Simulation summary

ZnPb2F6 (C2/c) by HSE06 -> theoretical band gap 5.87 eV
Ag3PO4 (R3c) by r2SCAN -> formation energy -1.22 eV per atom [observed: Ag3PO4 (cubic, P-43n): formation enthalpy = -990 kJ/mol, or -1.28 eV/atom (298 K)]
Be5B2F16 (C2) by r2SCAN -> electronic permittivity by r2SCAN 1.72
WSi2N4 (P6_3/mmc) by r2SCAN+rVV10 -> volume 10.2 Å³ per atom
ZnSrAsH (P3m1) by r2SCAN -> formation energy -0.85 eV per atom
Sc2Mn2O7 (Fd-3m) by r2SCAN+U -> largest atomic moment 2.64 μB, magnetisation 0.63 T
CrOF (P3m1) by r2SCAN+rVV10 (remark: the magnetic order is undecided) -> largest atomic moment 2.40 μB, magnetisation 1.04 T, lead of parallel spins over the best other order 0.0 meV per magnetic atom
Au2CuTlS2 (P-31m) by HSE06 -> volume 26.6 Å³ per atom
Ni3Co2Th (P6/mmm) by r2SCAN -> density 10.59 g/cm³, energy above competing phases 83 meV/atom, cohesive energy 5.06 eV/atom, states at Fermi level 0.78 per eV per atom
NaCl-type BiLu by r2SCAN -> net magnetic moment 0.00 μB per atom
NbBa2TlO6 (R-3) by r2SCAN+rVV10 -> formation energy -2.68 eV per atom
LaPtSi (P4/nmm) by r2SCAN+rVV10 -> net magnetic moment 0.00 μB per atom
TaBiRb2O6 (Fm-3m) by r2SCANh -> formation energy -1.99 eV per atom
SnNiYb (Pnma) by r2SCAN -> formation energy -0.59 eV per atom
RhCoMnGe (F-43m), transition: Curie by PBE force theorem, Monte Carlo -> Curie temperature by the force theorem 932 K
RuV2Nb (Fm-3m) by r2SCAN -> volume 14.2 Å³ per atom
MnK3H5 (I4/mcm) by r2SCAN+rVV10 -> formation energy -0.25 eV per atom
BaHPO4·H2O (P2_1) by HSE06 -> theoretical band gap 6.66 eV
Zn2SiS4 (Pmc2_1) by r2SCAN -> net magnetic moment 0.00 μB per atom
RbICl4 (I4/mcm) by HSE06 -> theoretical band gap 3.33 eV
Cs2Co2O5 (P-3c1), transition: Néel by r2SCAN fit to orders, Monte Carlo -> Néel temperature by the fit to orders 885 K
OsKCl6 (C2/m) by r2SCAN -> net magnetic moment 0.00 μB per atom
Ag2Cs2F9 (I-42m) by r2SCAN -> largest atomic moment 0.72 μB, magnetisation 0.05 T, lead of parallel spins over the best other order 0.0 meV per magnetic atom
cubic perovskite CsCaF3 (Pm-3m) by G₀W₀@r2SCAN, before the exciton -> theoretical band gap by G0W0, before the exciton 11.40 eV
PrSiB3 (P4/mbm) by PBE -> density 5.10 g/cm³, energy above competing phases 83 meV/atom, states at Fermi level 0.20 per eV per atom
AlScLi2 (Fm-3m) by PBE -> formation energy -0.16 eV per atom
Mn5Cl8 (P-3m1) by r2SCAN+U+rVV10 -> volume 22.6 Å³ per atom
Hf3Ti2Pt3C (P4/mmm) by r2SCAN -> formation energy -0.92 eV per atom
TiV6Ge6 (P6/mmm) by r2SCAN -> formation energy -0.41 eV per atom
Al4CuEu2Ge2 (I4/mmm) by r2SCAN -> volume 19.9 Å³ per atom
CuLi7Ge2 (R-3m) by PBE -> net magnetic moment 0.00 μB per atom
GaPt2Mg2 (Immm) by PBE -> net magnetic moment 0.00 μB per atom